First-principles data

Q: What does r²SCAN give for PbRhHf [Pnma] (cell parameters taken from HfRhGe)?
A: The θ_D from elastic constants is 275.4 K.

Task: estimate the PBEsol result for NiAg2 [P-3m1].
Answer: θ_D from elastic constants 292.3 K

Task: estimate the SOGGA result for CdZrO3 (cadmium zirconate) [Pnma].
Answer: θ_D from elastic constants 473.2 K

Task: estimate the r²SCAN result for TiSe (titanium monoselenide) [P-6m2] (cell parameters taken from ZrSe).
Answer: θ_D from elastic constants 382.3 K

Q: What does r²SCAN give for Lu6Se5 [C2/m]?
A: The θ_D from elastic constants is 235.7 K.

Task: estimate the r²SCAN result for GeSi3 [P-4m2].
Answer: θ_D from elastic constants 550.0 K

Task: estimate the r²SCAN result for GaRu8Ge2 [Immm].
Answer: θ_D from elastic constants 354.7 K

Q: What does r²SCAN give for VNb11 [Cmmm]?
A: The θ_D from elastic constants is 229.4 K.

Q: What does WC give for PdK2F3Cl [Amm2]?
A: The θ_D from elastic constants is 231.4 K.

Q: What does LDA give for CoPd2Re [I4/mmm]?
A: The θ_D from elastic constants is 424.4 K.

Q: What does HSE06 give for AlMn2CrB4 [Pmmm]?
A: The θ_D from elastic constants is 988.2 K.

Q: What does GAM give for SbInF6 [R-3] (remark: doubtful: it relaxed to a cell whose proportions differ from the given one's by over 8%)?
A: The θ_D from elastic constants is 241.2 K.

Q: What does r²SCAN give for Li4FeN2 (lithium nitridoferrate(II)) [Immm]?
A: The θ_D from elastic constants is 525.7 K.

Task: estimate the HSE06 result for Al2CdZr [P4/mmm] (cell parameters taken from ZrGaAl2).
Answer: θ_D from elastic constants 484.9 K

Task: estimate the HSE06 result for IrTlS2 [P63/mmc] (cell parameters taken from CsIrS2).
Answer: θ_D from elastic constants 194.4 K

Q: What does PBEsol give for TiGeO4 [Cmmm] (on the lattice of SnGeO4)?
A: The θ_D from elastic constants is 694.0 K.